Hf2WRu5B2 (P4/mbm, No. 127) by r²SCAN -> interband ε2 (3 eV) 27, interband ε2 (5 eV) 15
Zr4GaAsN2 (P-6m2, No. 187) by r²SCAN -> interband ε2 (3 eV) 13, interband ε2 (5 eV) 6.6
CaV2Ir2 (I4/mmm, No. 139) by r²SCAN -> interband ε2 (0.5 eV) 65, interband ε2 (0.75 eV) 50, interband ε2 (1 eV) 40, interband ε2 (1.25 eV) 25, interband ε2 (1.5 eV) 21, interband ε2 (2 eV) 18
Ba4LaSe5 (I4/mmm) by r²SCAN+rVV10 -> interband ε2 (0.5 eV) 8.4, interband ε2 (0.75 eV) 1.3, interband ε2 (1 eV) 1.2, interband ε2 (1.25 eV) 2.1, interband ε2 (1.5 eV) 0.83, interband ε2 (2 eV) 0.37
Ca2Au15Sb2 (R-3m, No. 166) by r²SCAN -> interband ε2 (3 eV) 8.8, interband ε2 (5 eV) 5.3
La5S7 (C2/m, No. 12) by r²SCAN+rVV10 -> interband ε2 (0.5 eV) 2.8, interband ε2 (0.75 eV) 5.0, interband ε2 (1 eV) 3.3, interband ε2 (1.25 eV) 2.0, interband ε2 (1.5 eV) 0.60, interband ε2 (2 eV) 0.43
C3N (Cmmm) by r²SCAN+rVV10 -> interband ε2 (0.5 eV) 9.8, interband ε2 (0.75 eV) 6.6, interband ε2 (1 eV) 5.0, interband ε2 (1.25 eV) 4.1, interband ε2 (1.5 eV) 3.6, interband ε2 (2 eV) 3.0
HfNiPdIn (F-43m, No. 216) by r²SCAN -> interband ε2 (3 eV) 11, interband ε2 (5 eV) 11
LiTa3B8 (P6/mmm, No. 191) by r²SCAN -> interband ε2 (0.5 eV) 25, interband ε2 (0.75 eV) 30, interband ε2 (1 eV) 47, interband ε2 (1.25 eV) 29, interband ε2 (1.5 eV) 23, interband ε2 (2 eV) 15
Sr4Pd (Pm-3m, No. 221) by r²SCAN -> interband ε2 (3 eV) 3.1, interband ε2 (5 eV) 1.4
Ti2Ta2Nb5 (P-1) by r²SCAN -> interband ε2 (3 eV) 17, interband ε2 (5 eV) 16
SrRh3Al2 (P6/mmm) by r²SCAN -> interband ε2 (3 eV) 6.6, interband ε2 (5 eV) 4.7
Sr3Au2Zn9 (Immm, No. 71) by r²SCAN -> interband ε2 (3 eV) 8.5, interband ε2 (5 eV) 4.1
Sc4Ag (I4/mmm) by r²SCAN -> interband ε2 (3 eV) 8.7, interband ε2 (5 eV) 3.1
ordered PtSb0.5As0.5 (P3m1, No. 156) by r²SCAN -> interband ε2 (0.5 eV) 47, interband ε2 (0.75 eV) 41, interband ε2 (1 eV) 23, interband ε2 (1.25 eV) 20, interband ε2 (1.5 eV) 19, interband ε2 (2 eV) 24
La2Pd3Sn2 (C2/m, No. 12) by r²SCAN -> interband ε2 (0.5 eV) 39, interband ε2 (0.75 eV) 41, interband ε2 (1 eV) 29, interband ε2 (1.25 eV) 26, interband ε2 (1.5 eV) 25, interband ε2 (2 eV) 18
MnFeAs (P-62m, No. 189) by r²SCAN -> interband ε2 (3 eV) 12, interband ε2 (5 eV) 9.1
Sc3HfZn2 (P4/mmm, No. 123) by r²SCAN -> interband ε2 (3 eV) 11, interband ε2 (5 eV) 5.9
Sc5TiN6 (C2/m, No. 12) by r²SCAN -> interband ε2 (3 eV) 6.4, interband ε2 (5 eV) 7.4
YPtAl5 (P4/mmm, No. 123) by r²SCAN -> interband ε2 (0.5 eV) 15, interband ε2 (0.75 eV) 15, interband ε2 (1 eV) 20, interband ε2 (1.25 eV) 24, interband ε2 (1.5 eV) 22, interband ε2 (2 eV) 20
SrMg3Pd (P21/m, No. 11) by r²SCAN -> interband ε2 (0.5 eV) 110, interband ε2 (0.75 eV) 60, interband ε2 (1 eV) 42, interband ε2 (1.25 eV) 25, interband ε2 (1.5 eV) 17, interband ε2 (2 eV) 8.1
Ag2AuSb (P4/mmm, No. 123) by r²SCAN -> interband ε2 (0.5 eV) 23, interband ε2 (0.75 eV) 12, interband ε2 (1 eV) 9.8, interband ε2 (1.25 eV) 17, interband ε2 (1.5 eV) 20, interband ε2 (2 eV) 19
Y2IrPd3In2 (P3m1) by r²SCAN -> interband ε2 (3 eV) 8.7, interband ε2 (5 eV) 7.2
InGa5 (Immm, No. 71) by r²SCAN -> interband ε2 (3 eV) 9.3, interband ε2 (5 eV) 1.8
Zr3NiPt2Zn2Al (Amm2, No. 38) by r²SCAN -> interband ε2 (3 eV) 14, interband ε2 (5 eV) 9.7
Sc3RhGa2AlGe2 (Amm2) by r²SCAN -> interband ε2 (0.5 eV) 24, interband ε2 (0.75 eV) 8.8, interband ε2 (1 eV) 17, interband ε2 (1.25 eV) 21, interband ε2 (1.5 eV) 20, interband ε2 (2 eV) 20
CaSc2Pd2 (P4/mbm) by r²SCAN -> interband ε2 (3 eV) 7.3, interband ε2 (5 eV) 8.7
MgZr3Tc2 (P4/mmm, No. 123) by r²SCAN -> interband ε2 (0.5 eV) 52, interband ε2 (0.75 eV) 25, interband ε2 (1 eV) 20, interband ε2 (1.25 eV) 20, interband ε2 (1.5 eV) 23, interband ε2 (2 eV) 26
FeRh4ZnGa2 (P4/mmm, No. 123) by r²SCAN -> interband ε2 (0.5 eV) 20, interband ε2 (0.75 eV) 24, interband ε2 (1 eV) 19, interband ε2 (1.25 eV) 23, interband ε2 (1.5 eV) 24, interband ε2 (2 eV) 26
AgIn3As2Te2 (P-4m2, No. 115) by r²SCAN+rVV10 -> interband ε2 (3 eV) 7.8, interband ε2 (5 eV) 11
Ba2ZnSn2 (C2/m) by r²SCAN -> interband ε2 (3 eV) 15, interband ε2 (5 eV) 5.3
Pt6InAs (P4/mmm, No. 123) by r²SCAN -> interband ε2 (3 eV) 23, interband ε2 (5 eV) 8.1